First-principles data

Task: estimate the optB88-vdW//r²SCAN+rVV10 result for the reaction Ru(EtCp)* + H2 → RuH* + EtCpH on TiN(111), with a full layer of O in the places of the next N, and H on one O in three, carrying the product of O-H* + Ru(EtCp)2 → O-Ru(EtCp)* + EtCpH (0.93 nm² cell) (remark: not checked against measurements; a lower path may exist; a structure isn't fully relaxed; its electronic state is in doubt; the precursor's own reaction is doubtful).
Answer: transition-state energy relative to the separated reactants 1.07 eV

Task: estimate the transition-state theory on rev-vdW-DF2//r²SCAN+rVV10 result for the reaction O-H* + HfCpCl3 → O-HfCl3* + CpH (HfCpCl3 = trichloro(cyclopentadienyl)hafnium) at a full inhibitor layer of butanethiol (bound by BuSH + OH* → C4H9S* + H2O; 3.3 per nm²) on amorphous HfO2 with 6.7 OH per nm² (1.19 nm² cell, gas at 10 Pa) (remark: not checked against measurements; an unconfirmed saddle; one patch of a glass that a learned potential made; with estimated vibrations).
Answer: log k (base 10, k in s⁻¹) for the surface reaction from the adsorbed state at 250 °C -7.0

Q: What does transition-state theory on rev-vdW-DF2//r²SCAN+rVV10 give for the reaction O-H* + Ru(tmm)(CO)3 → O-Ru(CO)3(tmm·H)* (Ru(tmm)(CO)3 = tricarbonyl(trimethylenemethane)ruthenium) at a full inhibitor layer of butanethiol (bound by BuSH → C4H9S* + H*; 0.7 per nm²) on dried amorphous SiO2, with strained, exposed Si and 1.4 free OH per nm² (1.45 nm² cell, gas at 10 Pa) (remark: not checked against measurements; from a constrained structure, not a true saddle; one patch of a glass that a learned potential made; the slab has a lower form; the true top may be higher; with estimated vibrations)?
A: The log kb (base 10, backward reaction, s⁻¹) at 250 °C is 1.5.